Ti₃Mo₂Cu (P4/mmm) by optPBE-vdW => volume 15.6 Å³ per atom
ordered Mg₀.₂Cd₀.₈Se (I-4) by r²SCAN => volume 28.3 Å³ per atom
In2PbBr6 (R3) by PET-MAD-S 1.6 (machine-learned potential) => volume 34.1 Å³ per atom
CaY₂SnO₆ (R3), +1.5% biaxial strain in the (10-10) plane by HSE06 => volume 14.1 Å³ per atom
ordered Ta₀.₅Nb₀.₅VO₅ (Amm2) by PBEsol => volume 15.4 Å³ per atom
Hg₄Zn₂S₃Se₃ (P3m1), -0.75% biaxial strain in the (0001) plane by HSE06 => volume 25.3 Å³ per atom
ordered Si₀.₅Ge₀.₅ (P3m1), at 4.5 GPa by GFN1-xTB (tight binding) => volume 22.0 Å³ per atom
CsAcSeTe (R3m) by HSE06 => volume 42.5 Å³ per atom
Rb2LaBiS4 (P2/m) by PBEsol => volume 28.9 Å³ per atom
NiPtAl₂ (P4/mmm) by AM05 => volume 13.1 Å³ per atom
Ca5Se4Te (I4/m), -2% biaxial strain in the (001) plane by PBEsol => volume 25.6 Å³ per atom
ordered ZnSnP₀.₅As₁.₅ (C2) by r²SCAN => volume 24.6 Å³ per atom
ordered Cd₀.₂Zn₀.₈O (R3m), +2% biaxial strain in the (0001) plane by r²SCAN => volume 12.9 Å³ per atom
TaNbMo (I4/mmm) by HSE06 => volume 17.0 Å³ per atom
KLuO₂ (R3m) by PET-OMat-S (machine-learned potential) => volume 15.6 Å³ per atom
V₂CGe (R-3m) by SG4 => volume 11.8 Å³ per atom